Simulation summary

[PBEsol on HSE06 geometries] amorphous HfO2/amorphous In2O3 heterostructure, interstitial H (charge +1; 1.0 Å into the amorphous In2O3 from the interface; nearest its centre are H at 0.0 Å, O at 1.0 Å and O at 1.6 Å) in a stack (remark: atoms' shifts narrowly missed their lab check; one small model of the interface): In 3d ΔBE due to the defect (initial state, single atom, r = 2.8 Å from the defect centre) = 0.11 eV, Hf 4f ΔBE due to the defect (initial state, single atom, r = 3.0 Å from the defect centre) = 0.31 eV, defect-induced ΔEB(O 1s) (initial state, one atom 3.1 Å from the defect center, lower of 2 distinct values there) = 0.13 eV, defect-induced ΔEB(O 1s) (initial state, one atom 3.1 Å from the defect center, higher of 2 distinct values there) = 0.31 eV, O 1s ΔBE due to the defect (initial state, single atom, r = 3.2 Å from the defect centre) = 0.32 eV, defect-induced initial-state O 1s binding-energy shift for one atom 3.3 Å from the defect center (3rd highest value among 3 site types at that distance) = 0.12 eV
[PBEsol on HSE06 geometries] amorphous Al2O3 film on bixbyite-phase In2O3(001), Fe on In's site with added H (charge +1; spin moment 5 μB; 3.8 Å into the bixbyite In2O3 from the interface; nearest its centre are Fe at 1.1 Å, H at 1.1 Å and O at 1.3 Å) in a stack (remark: atoms' shifts narrowly missed their lab check; one small model of the interface): In 3d ΔBE due to the defect (initial state, single atom, r = 3.2 Å from the defect centre) = 0.28 eV, defect-induced ΔEB(In 3d) (initial state, one atom 3.3 Å from the defect center, lower of 2 distinct values there) = 0.32 eV, average initial-state In 3d BE shift due to the defect for the 2 atoms in the higher-valued of 2 groups 3.3 Å from its center = 0.41 eV, O 1s ΔBE due to the defect (initial state, single atom, r = 3.4 Å from the defect centre) = 0.29 eV, O 1s ΔBE due to the defect (initial state, single atom, r = 3.5 Å from the defect centre) = 0.34 eV, In 3d ΔBE due to the defect (initial state, single atom, r = 3.9 Å from the defect centre) = 0.33 eV